Rh substituting for one Ru atom 3.9 Å beneath the stepped Ru(10-15) surface | rev-vdW-DF2 | Rh height above the topmost atoms of the clean surface -3.88 Å | off-site displacement of Rh 0.00 Å | nearest-neighbor Rh–Ru distance 2.65 Å | Bader charge on Rh -0.20 e | largest host-lattice atomic displacement u_max 0.02 Å
Rh_Ru defect 4.2 Å beneath the CsCl-type RuSi(110) surface with mixed Ru/Si termination | rev-vdW-DF2 | Rh height above the topmost atoms of the clean surface -4.26 Å | off-site displacement of Rh 0.02 Å | nearest-neighbor Rh–Si distance 2.54 Å | nearest-neighbor Rh–Ru distance 2.87 Å | Bader charge on Rh -0.72 e | largest host-lattice atomic displacement u_max 0.04 Å
Rh in place of one Pt atom 2.3 Å below the Pt(111) surface | rev-vdW-DF2 | Rh height above the topmost atoms of the clean surface -2.32 Å | off-site displacement of Rh 0.02 Å | nearest-neighbor Rh–Pt distance 2.76 Å | Bader charge on Rh 0.28 e | largest host-lattice atomic displacement u_max 0.04 Å